orthorhombic CH3GeNO (space group Pnma, #62), at a pressure of 4 GPa by HSE06+D3 -> maximum distance from Ge to its first-shell neighbors 1.512 Å, (V − V_0)/V_0 -21.71 %
rhombohedral CoGaF6 (space group R-3, #148), uniaxial [0001] strain of -0.75% by r²SCAN -> mean atomic volume 11.6 Å^3/atom